First-principles data

With r2SCAN+rVV10, we obtain for NMe3 adsorbed on bare Cu2O(111) (coverage 0.81 per nm², intact) a deformation energy of the substrate of 0.56 eV, an E(adsorbate in adsorbed geometry) − E(relaxed free adsorbate) of 0.07 eV, an adsorbate-slab interaction energy, excluding deformation energies of -2.49 eV and a nonlocal dispersion contribution to the adsorption energy of -0.38 eV.
Calculations on the etch step (*O)2Si(OH)2 + HF(g) + HF(g) → (*O)2SiF(OH) + HF(g) + H2O(g) (HF replacing OH, with a second HF as the proton's relay) on α-quartz SiO2(0001) with a geminal silanol density of 9.7 × 10^14 OH/cm² (1.44 nm^2 surface supercell) with transition-state theory on rev-vdW-DF2//r2SCAN+rVV10 (remark: r2SCAN+rVV10 missed its lab check on barriers; the products lie above the transition state) yield a log10 of the surface reaction rate constant in s⁻¹ at 25 °C, from the adsorbed state of 0.8, a log10 of the surface reaction rate constant in s⁻¹ at 250 °C, from the adsorbed state of 5.4 and a log10 of the surface reaction rate constant in s⁻¹ at 600 °C, from the adsorbed state of 7.7.
With r2SCAN + Boltzmann transport with a constant mean free path, we obtain for C15 Al2Y (r²SCAN geometry) (remark: this method missed its lab check) an apparent carrier concentration from the magnitude of the mean Hall coefficient at 295 K of 2.81 ×10²² cm⁻³ and a ratio of Hall mobility to mean free path (in nm) at 295 K of 1.27 cm²/Vs.
With r2SCAN+rVV10, we obtain for polar orthorhombic (Pca21) Hf0.5Zr0.5O2 with Bi on 18.8% of the cation sites and compensating vacancies on 4.69% of the O sites (stress-free, one quasi-random Hf13Zr13Bi6O61 cell, uniform polarization reversal with oxygen crossing the cation planes, through Pbcm) (remark: this method missed its lab check; real films switch at far lower fields) an E_c (intrinsic, max. path slope, forward) of 16.8 MV/cm and a homogeneous-switching coercive field from the path's steepest slope, backward of 14.3 MV/cm.
With GGA-PBEsol, we obtain for rutile-type TiO2 with 2 substitutional Y on the Ti sublattice and 1 vacancy on the O sublattice per 8-formula-unit cell (most stable configuration found, (001)-oriented film, -2% in-plane biaxial strain, Imm2 symmetry) (remark: not checked against measurements) a deformation energy vs. the unstressed lattice of 20.9 meV per formula unit and an average in-plane stress σ_avg (> 0 for tension) of -4.9 GPa.
With r²SCAN, we obtain for the Sn-N pair (Sn_{Hf}–N_{i}) in baddeleyite-type HfO2 (charge +2, C1 symmetry, local vibrational mode: the 2nd highest of 2, an asymmetric O-N-O stretch) (remark: its lab check passed, but had no case like this) a Δω_harm (¹⁴N → ¹⁵N at the defect N) of -19.1 cm^-1.
With r²SCAN, we obtain for an O atom (bonded to 1 In and 3 Zn; 1.85 Å from the defect) at interstitial H (charge -1; as a hydroxyl; nearest metals Zn at 2.2 Å, Zn at 2.4 Å, Zn at 2.4 Å, In at 2.6 Å and Zn at 2.7 Å) in amorphous indium zinc oxide with an atomic In:Zn ratio of 1:3 (remark: not checked against measurements; a learned potential made the glass; it may ionize in a larger cell; metals trap two of the electrons, and in HSE06 such forms are almost never as stable as charge +1; includes a lasting rearrangement of the glass; without the cell's charged background, about 0.2 eV higher per unit of positive charge; with the core hole its sign may differ) an initial-state O 1s core-level binding energy shift relative to the O average in the defect-free film of -0.01 eV and an O 1s BE shift (initial state only, same atom, defective minus pristine) of 0.34 eV.
Calculations on a surface C atom (bonded to 6 W; 1.4 Å below the surface's top heavy atom; one of 12 alike) of bare WC(0001), ending in W with r2SCAN ΔSCF on r2SCAN+rVV10 geometries (remark: its lab check passed, but had no case like this; the slab is probably too thin, so it may be 0.4 eV off) yield an E_B(C 1s) (E_F = 0, calibrated to one experimental line) of 283.19 eV, a C 1s CLS relative to the substrate component of 0.66 eV, an initial-state contribution to the C 1s core-level shift relative to the substrate peak of 0.67 eV and a final-state term of ΔE_B(C 1s) relative to the substrate peak of -0.01 eV.
With GGA-PBEsol, we obtain for a single Ru adatom at an Cu-decorated B step of Ru(0001) (triangular microfacet, Cu in every third edge site) (remark: functionals disagree on its spin; the added element's arrangement is assumed) a total-energy difference, adatom at the base of the step minus adatom on the terrace of -0.621 eV.
With r²SCAN, we obtain for rock-salt AlN co-doped with 12.5 at.% Ca and 12.5 at.% Si (cation basis) (cell and ions relaxed to zero stress, single Al36Ca6Si6N48 SQS cell) (remark: not checked against measurements) an a-axis lattice parameter of 4.148 Å.
With PBE0-D3(BJ) on r2SCAN+rVV10 geometries, we obtain for one CO molecule in hydrogenated amorphous silicon carbide (a-SiC:H, 42 at.% H, Si40C44H60 cell) (at the bottleneck of one simulation cell, in a ring of 10 Si and 10 C, centered 1.61 Å from the nearest atom of the unperturbed glass, shortest contact C–H 1.85 Å) (remark: not checked against measurements; the glass is a bond-switching model; for the intact gas, which may also react with the glass) a permeation energy barrier ΔE_perm (top of the easiest pathway through the glass, with the free gas as zero) of 1.65 eV and a percolation barrier for diffusion through the glass, measured from the deepest site of 2.02 eV.
Calculations on an In atom (bonded to 5 O and 1 H; to 6 O without the defect; 2.16 Å from the defect) at an O vacancy holding one H (charge +1; as H on metal; the missing O was bonded to 4 In; nearest metals In at 2.0 Å, In at 2.4 Å, In at 2.5 Å, In at 2.6 Å and In at 3.2 Å) in amorphous indium gallium oxide with an atomic In:Ga ratio of 3:1 with r²SCAN (remark: such values missed their lab check, which had only other elements; a learned potential made the glass) yield an indium-115 quadrupolar coupling C_Q of 171 MHz and an EFG asymmetry parameter η of 0.45.
Calculations on Al on Si's site next to interstitial C in 4H-SiC in P63mc (4H polytype, charge 0, spin 1/2, on the quasi-cubic site of Si, about Cs symmetry, nucleus: Si with 4 C at 1.85 to 1.90 Å, 4.54 Å from the atom with the most spin, mean of 2 alike) with r2SCAN on HSE06 geometries yield an integrated spin magnetization in the atom's Voronoi volume of 0.006 electrons.
With DD-RSH-CAM, we obtain for interstitial Cr in zinc-blende InP in F-43m (remark: a lower state may be missing; a charge may not be stable; a further charge may be stable; this method missed its lab check) a highest stable charge state of 2 e.
With ωB97M-V/SMD//B3LYP-D4, we obtain for the aqueous oxidation of the Ge-Si bond of Ge(GeH3)(SiH3)(OH)-SiH3 (a cluster model of SiGe) by peracetic acid (3 further explicit waters, etchant at 1 mol/L, multistep oxidation) (remark: this method missed its lab check; the change with temperature is unreliable; ωB97M-V's barriers for Ge and SiGe are far above those from measured etch rates) a Gibbs free energy barrier at 80 °C (largest rise from the reactants or any preceding minimum) of 95.5 kJ/mol and a common logarithm of the transition-state theory (TST) rate per bond per second in 1 molar etchant at 80 °C of -1.3.
Calculations on the etch step (*Ge)2SiF2 + F2(g) → (*Ge)SiF3 + *GeF (F2 breaking the Si-Ge back bond; once the site has reacted with 1 F2; Ge in place of three of the site's Si neighbours) on silicon (100)-(2×1) with a single fluorine on each dimer atom (1.18 nm^2 surface supercell) with HSE06-D3(BJ)//r2SCAN+rVV10 (remark: not checked against measurements; a ligand bridges two atoms, which the equation doesn't show) yield a reaction energy from the separated reactants to the product of -6.68 eV.